Calculated properties

a Co2WSi2(100) slab (I4/mmm) (7.0 Å thin film) was studied in r2SCAN+rVV10, where its WF equals 5.09 eV.
Within HSE06 hybrid DFT, a CuGaAl(100) slab (P4/nmm) (10.2 Å thin film) (remark: doubtful) is found to have a WF of 4.47 eV.
Within r2SCAN meta-GGA, a TiMoC(11-20) slab (R3m) (7.5 Å thin film) is found to have a WF of 3.31 eV.
a HfTi4C5(110) slab (I4/m) (9.8 Å thin film) was studied in r2SCAN-L, where its WF equals 4.15 eV.
The (100) surface of Sc3SeS2 (Immm) (3.7 Å film) was studied in r2SCAN meta-GGA, where its WF equals 3.04 eV.
Within DFT (PBEsol), a Sr2Ni3(10-10) slab (P-3m1) (7.0 Å thin film) is found to have a WF of 2.96 eV.
Within HSEsol, a ScPt5Zn4(110) slab (P4/mmm) (8.2 Å thin film) is found to have a WF of 4.44 eV.
Within HSE06 hybrid DFT, a Pt4CuAl3(100) slab (Fmmm) (4.0 Å thin film) is found to have a WF of 4.80 eV.
Within r2SCAN+rVV10, a HfNiGe2(100) slab (Pmn2_1) (7.8 Å thin film) is found to have a WF of 4.33 eV.
The (110) surface of Sr2MgSn (Fm-3m) (11.3 Å film) was studied in DFT (PBEsol), where its WF equals 2.95 eV.
a Ra2LuMoO6(110) slab (Fm-3m) (5.9 Å thin film) was studied in DFT (PBEsol), where its WF equals 3.16 eV.
The (110) surface of PtGaAl4 (I41/amd) (8.4 Å film) was studied in DFT-LDA, where its WF equals 4.49 eV.
The (100) surface of Ca3Ir2B (C2/c) (13.4 Å film) was studied in DFT (PBEsol), where its WF equals 3.09 eV.
Within mBEEF, a (100) film of BaRhPdSb2 (about 9 Å thick (on the ordered crystal's own axes), with Ni for the outermost Rh) is found to have a WF of 3.93 eV.
an Ir3Cu2(10-11) slab (R-3m) (6.9 Å thin film) was studied in BLYP, where its WF equals 4.52 eV.
Within HSE06 hybrid DFT, the (11-20) surface of WMoCrC3 (P3m1) (4.3 Å film) is found to have a WF of 4.45 eV.
an AuSnSb(001) slab (P2_13) (10.0 Å thin film) was studied in HSE06 hybrid DFT, where its WF equals 4.43 eV.
The (110) surface of Y4Au3Zn (P4/mmm) (7.5 Å film) was studied in vdW-DF-cx, where its WF equals 2.83 eV.
Within HSE06 hybrid DFT, a MgCuSb(10-10) slab (P6_3mc) (15.0 Å thin film) is found to have a WF of 4.45 eV.
Within DFT (PBEsol), a Hf4MnFe3(110) slab (P4/mmm) (8.8 Å thin film) is found to have a WF of 4.38 eV.
Within DFT (PBEsol), a TiW8(110) slab (I4/mmm) (6.7 Å thin film) is found to have a WF of 4.99 eV.
a Hf2Ni3CuAl2(11-20) slab (P3m1) (10.2 Å thin film) was studied in DFT-LDA, where its WF equals 4.64 eV.
an Y3InS(100) slab (Cmcm) (3.9 Å thin film) was studied in r2SCAN meta-GGA, where its WF equals 2.81 eV.
a SrMgPd(100) slab (Pnma) (11.3 Å thin film) was studied in r2SCAN meta-GGA, where its WF equals 3.66 eV.